We ran DFT-r2SCAN on CdSn₂F₆ (space group P1) and found that its ρ is 5.46 g cm⁻³, its energy relative to the most stable decomposition products is 9 meV per atom and its atomization energy per atom is 3.86 eV atom⁻¹. We ran DFT-r2SCAN on Ca3AsN (space group Pnma) and found that its ρ is 3.26 g cm⁻³, its energy relative to the most stable decomposition products is -132 meV per atom and its atomization energy per atom is 4.08 eV atom⁻¹. When Li₄MoO₅ (space group I4) is calculated with r²SCAN+rVV10, the ρ is 3.88 g cm⁻³, the energy relative to the most stable decomposition products is 21 meV per atom and the atomization energy per atom is 4.97 eV atom⁻¹. When RhBe₄Ge (space group F4̄3m) is calculated with DFT-PBE, the ρ is 5.87 g cm⁻³, the energy relative to the most stable decomposition products is 89 meV per atom, the atomization energy per atom is 4.31 eV atom⁻¹ and the electronic DOS g(EF) is 0.19 per eV per atom. When K₂LiCrF₆ (space group Fm3̄m) is calculated with r²SCAN+U, the ρ is 3.33 g cm⁻³ and the energy relative to the most stable decomposition products is -51 meV per atom. When LuTiB₄ (space group P6/mmm) is calculated with DFT-r2SCAN, the ρ is 7.58 g cm⁻³, the energy relative to the most stable decomposition products is 15 meV per atom, the atomization energy per atom is 6.56 eV atom⁻¹ and the electronic DOS g(EF) is 0.22 per eV per atom. When LiMgPdCu (space group F-43m) is calculated with DFT-r2SCAN, the ρ is 5.87 g cm⁻³, the atomization energy per atom is 3.11 eV atom⁻¹ and the electronic DOS g(EF) is 0.317 per eV per atom. When AgCuGa2Se4 (space group I-4) is calculated with DFT-r2SCAN, the ρ is 5.58 g cm⁻³, the energy relative to the most stable decomposition products is 11 meV per atom and the atomization energy per atom is 3.37 eV atom⁻¹. We ran DFT-r2SCAN on ZrBeGe (space group P6₃/mmc) and found that its ρ is 6.32 g cm⁻³ and its electronic DOS g(EF) is 0.12 per eV per atom. We ran DFT-PBEsol on BiWO₃ (space group Pm3̄m) and found that its ρ is 11.51 g cm⁻³ and its electronic DOS g(EF) is 0.60 per eV per atom. When Na₂LiCrF₆ (space group Fm3̄m) is calculated with r²SCAN+U, the ρ is 3.21 g cm⁻³. When CsSnF₃ (cesium tin fluoride) (space group Cmcm) is calculated with r²SCAN+rVV10, the ρ is 4.50 g cm⁻³, the energy relative to the most stable decomposition products is 34 meV per atom and the atomization energy per atom is 4.11 eV atom⁻¹. We ran r²SCAN+rVV10 on BaMgTe2 (space group Pmc21) and found that its ρ is 4.08 g cm⁻³, its energy relative to the most stable decomposition products is 201 meV per atom and its atomization energy per atom is 3.64 eV atom⁻¹. When AgHgPS4 (space group Pc) is calculated with DFT-r2SCAN, the ρ is 4.67 g cm⁻³, the energy relative to the most stable decomposition products is 10 meV per atom and the atomization energy per atom is 2.91 eV atom⁻¹. When La₃Ge₆N₁₁ (space group P4bm) is calculated with DFT-r2SCAN, the ρ is 5.89 g cm⁻³, the energy relative to the most stable decomposition products is -31 meV per atom and the atomization energy per atom is 5.09 eV atom⁻¹. We ran r²SCAN+rVV10 on Li₂Ti₈O₁₇ (space group C2/m) and found that its ρ is 3.23 g cm⁻³, its energy relative to the most stable decomposition products is 58 meV per atom and its atomization energy per atom is 6.59 eV atom⁻¹. When SrSnH₆ (space group R3̄m) is calculated with DFT-r2SCAN, the ρ is 3.78 g cm⁻³, the energy relative to the most stable decomposition products is 194 meV per atom and the atomization energy per atom is 2.44 eV atom⁻¹. We ran DFT-r2SCAN on Zr₃Mo₂Si₃B (space group P6₃/mcm) and found that its ρ is 6.67 g cm⁻³, its energy relative to the most stable decomposition products is 78 meV per atom, its atomization energy per atom is 6.15 eV atom⁻¹ and its electronic DOS g(EF) is 0.42 per eV per atom. We ran DFT-PBE on SrAl₂P₂ (space group R3̄m) and found that its ρ is 2.93 g cm⁻³, its energy relative to the most stable decomposition products is 46 meV per atom and its atomization energy per atom is 3.82 eV atom⁻¹. When W₂O₃N₂ (space group Pmmn) is calculated with DFT-r2SCAN, the ρ is 7.87 g cm⁻³ and the atomization energy per atom is 6.26 eV atom⁻¹. We ran DFT-PBE on ThFe₃Co₂ (space group P6/mmm) and found that its ρ is 9.62 g cm⁻³, its energy relative to the most stable decomposition products is 50 meV per atom, its atomization energy per atom is 5.27 eV atom⁻¹ and its electronic DOS g(EF) is 1.23 per eV per atom. We ran DFT-r2SCAN on Mo₂TcB₂ (space group P4/mbm) and found that its ρ is 9.32 g cm⁻³, its energy relative to the most stable decomposition products is 44 meV per atom, its atomization energy per atom is 6.37 eV atom⁻¹ and its electronic DOS g(EF) is 0.67 per eV per atom. We ran DFT-r2SCAN on Ti₂B₂N (space group R3̄m) and found that its ρ is 4.90 g cm⁻³, its energy relative to the most stable decomposition products is 25 meV per atom, its atomization energy per atom is 6.73 eV atom⁻¹ and its electronic DOS g(EF) is 0.20 per eV per atom. We ran DFT-r2SCAN on Li₂TiCl₆ (space group P3̄1m) and found that its ρ is 2.48 g cm⁻³, its energy relative to the most stable decomposition products is 53 meV per atom and its atomization energy per atom is 3.63 eV atom⁻¹.